| compound | space group | case | theory | remark | result |
|---|---|---|---|---|---|
| PdPtSbPb | P3m1 | - | PBE | - | electronic density of states near the Fermi level (within about 0.2 eV) 0.480 states/eV per atom; mean Fermi speed 7.354 10⁵ m/s |
| PdSi₄Ti₃ | No. 6 | - | RPBE | - | electronic density of states near the Fermi level (within about 0.2 eV) 0.696 states/eV per atom |
| Hf₂P | No. 189 | +1.5% equibiaxial strain in (0001) | PBE | - | electronic density of states near the Fermi level (within about 0.2 eV) 0.824 states/eV per atom |
| A15 GaV₃ | No. 223 | - | MS2 | - | electronic density of states near the Fermi level (within about 0.2 eV) 1.693 states/eV per atom |
| Co₃Cu₂ | No. 164 | constrained to the Cu₂Al₃ lattice | PBE | - | electronic density of states near the Fermi level (within about 0.2 eV) 1.506 states/eV per atom; spin polarisation of the electronic states near the Fermi level -77.86 %; maximum spin magnetic moment on a single atom 1.875 μB; orientationally averaged unscreened plasma frequency 4.931 eV; Drude plasma frequency for light polarized in the basal plane 4.956 eV; c-axis Drude plasma frequency 4.881 eV |
| In₃Lu | No. 221 | - | rev-vdW-DF2 | - | electronic density of states near the Fermi level (within about 0.2 eV) 0.412 states/eV per atom |
| HfMoP₂ | No. 164 | uniaxial [11-20] strain of +3.6%, laterally clamped | r2SCAN | - | electronic density of states near the Fermi level (within about 0.2 eV) 0.421 states/eV per atom |
| CdS₄Sn₃ | No. 99 | - | LDA | doubtful | electronic density of states near the Fermi level (within about 0.2 eV) 0.180 states/eV per atom |